Computed values

Within LDA+U, cubic KLaTi2O6 (potassium lanthanum titanium oxide) (space group Fm-3m) (on the lattice of KLaHf2O6) (remark: doubtful) is found to have a hole effective mass mh* harmonically averaged over directions of 1.332 m₀.
Within PBEsol, Mg6S5Se (space group P3m1) (-1% biaxial strain in the (10-10) plane) is found to have a hole effective mass mh* harmonically averaged over directions of 0.703 m₀, a strain energy of 1.114 meV per atom and a mean in-plane normal stress in the tension-positive convention of -0.759 GPa.
Within PW91, rhombohedral Na2TaNbO6 (sodium tantalum niobium oxide) (space group R-3) (remark: doubtful) is found to have a hole effective mass mh* harmonically averaged over directions of 3.784 m₀.
orthorhombic CaSrTi2O6 (calcium strontium titanium oxide) (space group Amm2) (-3% biaxial strain in the (001) plane) was studied in PBE (remark: doubtful), where its hole effective mass mh* harmonically averaged over directions equals 1.354 m₀.
monoclinic Ga4PAs3 (space group Cm) was studied in r²SCAN, where its hole effective mass mh* harmonically averaged over directions equals 0.147 m₀.
orthorhombic InB3N4 (space group Imm2) was studied in r²SCAN (remark: doubtful), where its hole effective mass mh* harmonically averaged over directions equals 0.547 m₀.
monoclinic InAlN2 (indium aluminum nitride) (space group Cm) (+2.4% uniaxial strain along [010]) was studied in PBE+D3, where its hole effective mass mh* harmonically averaged over directions equals 0.450 m₀.
Within PBEsol, calcite-type scandium borate (space group R-3c) is found to have a hole effective mass mh* harmonically averaged over directions of 1.638 m₀.
Within r²SCAN, thenardite (Na2SO4) (space group Fddd) (remark: doubtful) is found to have a hole effective mass mh* harmonically averaged over directions of 4.088 m₀.
monoclinic Ga2AlAs3 (gallium aluminum arsenide) (space group Cm) was studied in PBE, where its hole effective mass mh* harmonically averaged over directions equals 0.092 m₀.
Within PBEsol, trigonal PbCdSSe (space group P3m1) is found to have a hole effective mass mh* harmonically averaged over directions of 0.658 m₀.
Within PBEsol, theta-alumina (+4.5% shear strain between [010] and [100]) is found to have a hole effective mass mh* harmonically averaged over directions of 4.029 m₀.
In the lab, unstrained Ni2GeO4 (cubic, Fd-3m) shows an ordered moment of 2.2 μB (for Ni, 4.2 K). Within PBEsol, spinel nickel germanate (+1.6% biaxial strain in the (001) plane, other dimensions held) is found to have a hole effective mass mh* harmonically averaged over directions of 1.613 m₀, a maximum local spin moment of 1.543 Bohr magnetons, a strain energy of 6.662 meV per atom and a mean in-plane normal stress in the tension-positive convention of 6.826 GPa.
trigonal WMo3S3Se5 (space group P3m1) (+2.4% biaxial strain in the (0001) plane, other dimensions held) was studied in PBE+D3(BJ), where its hole effective mass mh* harmonically averaged over directions equals 0.835 m₀, its strain energy equals 15.62 meV per atom and its mean in-plane normal stress in the tension-positive convention equals 5.457 GPa.
Within r²SCAN, orthorhombic BaSrZrPbO6 (space group Pmmm) (remark: doubtful) is found to have a hole effective mass mh* harmonically averaged over directions of 1.242 m₀.
tetragonal Cd2PbSSe2 (space group I-4m2) was studied in PBE (remark: doubtful), where its hole effective mass mh* harmonically averaged over directions equals 1.105 m₀.
A sheet of As4Se3S3 (+1% uniaxial strain along a shortest lattice vector) was studied in GLLB-SC, where its hole effective mass mh* harmonically averaged over directions equals 0.559 m₀.
rhombohedral In2ScAl2N5 (indium scandium aluminum nitride) (space group R3m) was studied in r²SCAN, where its hole effective mass mh* harmonically averaged over directions equals 0.620 m₀.
Within PBEsol, monoclinic MgZnO2 (magnesium zinc oxide) (space group Cm) (+1% biaxial strain in the (100) plane) is found to have a hole effective mass mh* harmonically averaged over directions of 0.991 m₀, a strain energy of 1.368 meV per atom and a mean in-plane normal stress in the tension-positive convention of 1.839 GPa.
cubic strontium magnesium tungstate was studied in PBE (remark: doubtful), where its hole effective mass mh* harmonically averaged over directions equals 1.333 m₀.
Within PBEsol+D3(BJ), tetragonal barium oxide (space group P4/nmm) (remark: doubtful) is found to have a hole effective mass mh* harmonically averaged over directions of 1.545 m₀.
In experiments on unstrained MnTiO3 (I, R-3), the ordered moment is 4.55 μB (for Mn, neutron diffraction). Within r²SCAN, pyrophanite (manganese titanate) (-1.5% biaxial strain in the (0001) plane) is found to have a hole effective mass mh* harmonically averaged over directions of 2.599 m₀, a maximum local spin moment of 4.416 Bohr magnetons, a strain energy of 5.978 meV per atom and a mean in-plane normal stress in the tension-positive convention of -5.786 GPa.
InAlSb2 (space group R3m) (-0.75% biaxial strain in the (0001) plane) was studied in PBE, where its hole effective mass mh* harmonically averaged over directions equals 0.086 m₀.
Within PBEsol, trigonal B3NP2 (space group P3m1) (+1.5% uniaxial strain along [11-20], other dimensions held) is found to have a hole effective mass mh* harmonically averaged over directions of 0.354 m₀.
A 2D sheet of WMoSe3Te (+1.5% uniaxial strain in its plane, at right angles to a shortest lattice vector) was studied in r²SCAN, where its hole effective mass mh* harmonically averaged over directions equals 0.537 m₀.
tetragonal BaPbZr2O6 (barium lead zirconium oxide) (space group P4/mmm) (+1.5% uniaxial strain along [110]) was studied in PBE (remark: doubtful), where its hole effective mass mh* harmonically averaged over directions equals 1.459 m₀.
orthorhombic In2AlN3 (indium aluminum nitride) (space group Cmc21) (-0.8% biaxial strain in the (100) plane) was studied in revPBE+D3(BJ), where its hole effective mass mh* harmonically averaged over directions equals 0.384 m₀, its strain energy equals 1.396 meV per atom and its mean in-plane normal stress in the tension-positive convention equals -2.016 GPa.
rhombohedral NaLiTa2O6 (sodium lithium tantalum oxide) (space group R3) was studied in mBJ, where its hole effective mass mh* harmonically averaged over directions equals 3.617 m₀.
Within PBEsol, Li2BiNbO6 (space group R-3) is found to have a hole effective mass mh* harmonically averaged over directions of 2.025 m₀.
Within rev-vdW-DF2, monoclinic WMo3O12 (tungsten molybdenum oxide) (space group Pm) is found to have a hole effective mass mh* harmonically averaged over directions of 1.772 m₀.
Within PBE, YSc2In2N5 (space group Immm) (-1% biaxial strain in the (100) plane) (remark: doubtful) is found to have a hole effective mass mh* harmonically averaged over directions of 0.608 m₀.
Within PBEsol, tetragonal Zr3HfO8 (zirconium hafnium oxide) (space group I-42m) (remark: doubtful) is found to have a hole effective mass mh* harmonically averaged over directions of 1.608 m₀.